Computed values

Crystal  Symmetry  System  Functional  d(Sr–N) for the 3 closest N atoms [Å]  Longitudinal force constant ΦL(Sr–N) for the 3 N atoms nearest to Sr [eV/Å²]  Distance between Sr and its 4th closest N neighbour [Å]  Bond-stretching force constant k between Sr and its 4th closest N atom [eV/Å²]
wurtzite AlN  P63mc  Sr on Al's site, charge -1  HSE06  2.26  10.0  2.34  7.6